an isolated pair of neutral Mg and Sc atoms, lowest electronic state found, spin-unrestricted; scalar-relativistic PBE0 (remark: unlike r2SCAN's); Nα − Nβ at R = 1.8 Å: 3; Nα − Nβ at R = 2 Å: 3
isolated neutral Ca–In diatomic system, lowest-energy spin-unrestricted solution found; scalar-relativistic r²SCAN; Nα − Nβ at R = 0.6 Å: 3; Nα − Nβ at R = 0.7 Å: 3; Nα − Nβ at R = 0.8 Å: 3; Nα − Nβ at R = 0.9 Å: 3; Nα − Nβ at R = 1 Å: 3; Nα − Nβ at R = 1.1 Å: 3
an isolated pair of neutral Fe and Re atoms, lowest electronic state found, spin-unrestricted; scalar-relativistic r²SCAN; Nα − Nβ at R = 0.3 Å: 3; Nα − Nβ at R = 0.35 Å: 3; Nα − Nβ at R = 0.4 Å: 1; Nα − Nβ at R = 0.45 Å: 1; Nα − Nβ at R = 0.5 Å: 3; Nα − Nβ at R = 0.6 Å: 5
an isolated pair of neutral Xe and Pt atoms, lowest electronic state found, spin-unrestricted; scalar-relativistic r²SCAN (remark: spin-contaminated, so the true ground state's may differ); Nα − Nβ at R = 0.7 Å: 0.00